Compound & System & Theory & Remark & Result \\
\hline
fcc Ir(111)/N-terminated rocksalt TaN(111)/fcc Ir(111) heterostructure with a TaN thickness of 7 atomic planes & bottom-to-top order, 4:3:4 commensurate interface supercell (surface cells per layer), max. strain 0.7%, layer-to-layer twist of close-packed rows 30°, then 30°, top and bottom electrodes aligned & r²SCAN + Landauer transport & this method missed its lab check on sharp joins of pure metals; an idealized interface; sensitive to the Fermi level; a layer is distorted or partly rebuilt & specific resistance 40.7 fΩ m²; mean electron reflection probability 98.7 %; Landauer conductance per area 0.02425 ×10¹⁵ S/m² \\
(2 3 1) fault in CsCl-type OsAl whose displacement vector moved from the antiphase value 1/2[1 $\bar{1}$ 1] to roughly [0.65 -0.62 0.57] & - & LAK + Landauer transport & the same calculation in r2SCAN missed its lab check on pure metals' clean boundaries; it slid to another displacement vector as it relaxed & specific resistance 1.44 fΩ m²; mean electron reflection probability 65.9 %; Landauer conductance per area 0.4589 ×10¹⁵ S/m² \\
Σ27 (552)[1-10] symmetric tilt grain boundary in bcc Nb & - & PBEsol + Landauer transport & the same calculation in r2SCAN missed its lab check & specific resistance 0.619 fΩ m²; mean electron reflection probability 53.8 %; Landauer conductance per area 0.8699 ×10¹⁵ S/m² \\
fcc Ag(111) / bcc W(110) junction & bottom-to-top order, commensurate at 14:15 surface unit cells, ≤1.6% strain, close-packed directions aligned & LAK + Landauer transport & the same calculation in r2SCAN missed its lab check; an idealized interface & specific resistance 4.19 fΩ m²; mean electron reflection probability (incident from the lower Ag) 78.9 %; mean electron reflection probability (incident from the upper W) 74.6 %; Landauer conductance per area 0.1831 ×10¹⁵ S/m² \\
N-terminated rock-salt TaN(111) / Si-terminated fluorite CoSi2(111) junction & stacking from bottom to top, 13:9 coincidence cell, strain ≤ 0.3%, close-packed rows rotated by 14° from one crystal to the next & PBEsol + Landauer transport & the same calculation in r2SCAN missed its lab check on sharp joins of pure metals; an idealized interface; a form of nearly equal energy has another resistance; a layer is distorted or partly rebuilt; this functional has a lower form & specific resistance 7.21 fΩ m²; mean electron reflection probability (incident from the lower TaN) 92.6 %; mean electron reflection probability (incident from the upper CoSi2) 85.4 %; Landauer conductance per area 0.1235 ×10¹⁵ S/m² \\
Σ59 (7-13)[11-2] symmetric tilt grain boundary in bcc W & - & LAK + Landauer transport & the same calculation in r2SCAN missed its lab check & specific resistance 1.50 fΩ m²; mean electron reflection probability 53.1 %; Landauer conductance per area 0.3533 ×10¹⁵ S/m² \\
junction between the nitrogen-terminated (111) face of rock-salt TaN and the (111) face of face-centered cubic copper & stacking from bottom to top, 9:13 coincidence cell, strain ≤ 1.2%, close-packed rows rotated by 14° from one crystal to the next & PBEsol + SOC + Landauer transport & the same calculation in r2SCAN missed its lab check on sharp joins of pure metals; an idealized interface; a form of nearly equal energy has another resistance; a layer is distorted or partly rebuilt & specific resistance 3.34 fΩ m²; mean electron reflection probability (incident from the upper Cu) 78.1 %; Landauer conductance per area 0.2438 ×10¹⁵ S/m² \\
interface between fcc Al(111) and B20-type CoSi(001) & stacking from bottom to top, 15:5 coincidence cell, strain ≤ 3%, close-packed rows rotated by 3° from one crystal to the next & PBEsol + Landauer transport & the same calculation in r2SCAN missed its lab check on sharp joins of pure metals; an idealized interface; sensitive to the cell, as the crystal has few channels & specific resistance 16.8 fΩ m²; mean electron reflection probability (incident from the lower Al) 97.2 %; mean electron reflection probability (incident from the upper CoSi) 48.4 %; Landauer conductance per area 0.04320 ×10¹⁵ S/m² \\